Simulation summary

| formula | symmetry | theory | volume per atom [Å³ per atom] |
|---|---|---|---|
| Ge2 Hf1 Sb2 Zr1 | P4mm, #99 | rSCAN | 20.9 |
| LaFeMoC2 | I-4m2 | HSEsol | 13.1 |